We ran hybrid DFT (HSE06) on a neutral P vacancy (3-fold site) in SrP₄ (space group P2₁/c) (30-atom cell, P-rich) (remark: doubtful: it includes the strain energy of another functional's geometry) and found that its defect formation energy is 1.58 eV.
We ran DFT (r2SCAN) on a neutral Si-on-Ga antisite (4-fold site) in La2Pt4Ga3Si (space group P-4m2) (30-atom cell, from the pure elements) and found that its defect formation energy is -0.27 eV.
We ran DFT (r2SCAN) on a neutral Al vacancy (site 1 of 2) in Ti₅AgAl₄ (space group P4/mmm) (40-atom cell, from the pure elements) and found that its defect formation energy is 3.11 eV.
We ran rev-vdW-DF2 on a neutral Ba vacancy (20-fold site) in Ba3Rh7B2 (space group C2/m) (36-atom cell, from the pure elements) (remark: doubtful: it includes the strain energy of another functional's geometry) and found that its defect formation energy is 2.28 eV.
When a neutral Te-on-Bi antisite (8-fold site) in BiTeO4 (space group Cc) (24-atom cell, from the pure elements) is calculated with SevenNet-0 (machine-learned potential), the defect formation energy is 1.52 eV.
We ran DFT (r2SCAN) on a neutral In vacancy (13-fold site) in In₂Al (space group Fddd) (36-atom cell, In-rich) and found that its defect formation energy is 0.39 eV.
When a neutral C-on-Ga antisite defect in YFe₂Ga₂C (space group P4/mmm) (24-atom cell, from the pure elements) is calculated with DFT (PBEsol) (remark: doubtful: the cell isn't fully relaxed), the defect formation energy is 2.48 eV.
When neutral interstitial S in Cs₂Cd₂SPo₂ (space group C2/m) (28-atom cell, from the pure elements) is calculated with DFT (PBEsol), the defect formation energy is 0.53 eV.